Calculated properties

compound, symmetry, system, method, remark, surface energy per unit area [J/m²]
(111) Sc3Ta3Ru8Sn2 surface, "Pm-3m, cubic", -, r²SCAN+rVV10, -, 2.85
half-Heusler LiMgSb, F-43m, (111) surface, r²SCAN, may be polar, 0.56
Cs13LiMgGe16, P21/c, (010) surface, r²SCAN, perhaps lowered by a distortion, 0.23
Li3N, Pm-3n, (110) surface, r²SCAN, perhaps lowered by a distortion, 1.03